DFT results

- Ni5Zn2As [I4/mmm]: DFT-r2SCAN interband ε2 (3 eV) 9.0, interband ε2 (5 eV) 8.1